Simulation summary

formula & symmetry & system & method & remark & ballistic conductance [G₀] & ballistic conductance per cross-sectional area [×10¹⁵ S/m²] & ratio to the bulk's ballistic conductance per area & ratio to the bulk's conductivity (at the same constant relaxation time) \\
\hline
tantalum heminitride & P-3m1 & freestanding 0.46-nm-diameter nanowire oriented along the [0001] direction, wire stoichiometry Ta₄N₂, 6 atoms in the 1D unit cell, temperature 300 K, axial current flow & PBEsol + non-self-consistent spin-orbit coupling on rescaled r²SCAN geometries & not checked against measurements; run without spin, though it may be magnetic & 2.10 & 1.00 & 1.17 & 0.384 \\